First-principles data

Q: What does DFT (PBEsol) give for ordered SnCdSe1.5Te0.5 (C2/m, #12)?
A: The energy of formation is -0.4 eV/atom.

Q: What does PET-OMAD-S (machine-learned potential) give for Cu2HgSnSeS2Te (Cm, #8)?
A: The bulk modulus is 61 GPa.

Task: estimate the PET-OMat-S (machine-learned potential) result for Nb5VCoAg (Pmm2, #25).
Answer: bulk modulus 169 GPa

Q: What does r2SCAN meta-GGA give for ordered Nb0.3Ta0.7 (C2/m, #12) (with the lattice vectors of Nb3Mo7)?
A: The mean distance to the nearest neighbour is 2.751 Å and the mean distance from the Ta site to its 8 nearest neighbours is 2.767 Å.

Task: estimate the PET-MAD-S 1.6 (machine-learned potential) result for ordered SnSe0.5Te0.5 (Pmn21, #31) (remark: doubtful: it includes the strain energy of another functional's geometry).
Answer: energy of formation -0.3 eV/atom

Q: What does HSE12s give for Ti3Sn (Pm-3m, #221) ((001)-plane biaxial strain: -0.8%)?
A: The volume is 18 Å³/atom.

Q: What does HSE06 hybrid DFT give for HfMn2As2 (I4/mmm, #139) (with the lattice vectors of HfMn2P2)?
A: The elastic constant C33 is 511.5 GPa, the elastic constant C44 is 108.3 GPa, the Poisson's ratio (Hill average) is 0.365, the longitudinal speed of sound in a polycrystal is 6.423 km/s, the transverse speed of sound in a polycrystal is 2.962 km/s and the elastic Debye temperature is 425.7 K.

Task: estimate the r2SCAN meta-GGA result for La2MnRu3As4 (P-4m2, #115).
Answer: volume 19 Å³/atom